First-principles data

formula; system; functional; remark; quadrupole coupling C_Q of ¹⁷O [MHz]
amorphous InGaZnO4 quenched at 3 K/ps; O atom (bonded to 1 In, 1 Ga and 1 Zn at 1.83 to 2.14 Å), defect-free, quenched sample 1; r2SCAN with semicore states; "such values missed their lab check; a learned potential made the glass"; 5.55